Computed values

| Formula | Space group | Theory | Plasma frequency [eV] | Rms Fermi velocity [×10⁵ m/s] | Resistivity times mean free path [×10⁻¹⁶ Ω m²] |
|---|---|---|---|---|---|
| MgZrPt₂ | Fm3̄m, no. 225 | r2SCAN meta-GGA | 6.63 | 7.71 | 8.76 |